Compound & Case & Theory & Remark & Quadrupole coupling C_Q of ¹⁷O [MHz] \\
\hline
amorphous form of InGaZnO$_4$ & O atom (bonded to 2 Ga and 1 Zn; 3.53 Å from the defect) at interstitial H (charge +1; as a hydroxyl; nearest metals Ga at 2.5 Å, Zn at 2.5 Å, Zn at 2.5 Å, Zn at 2.6 Å and Ga at 3.0 Å) & HSE06 on r2SCAN geometries & such values missed their lab check; a learned potential made the glass & 5.33 \\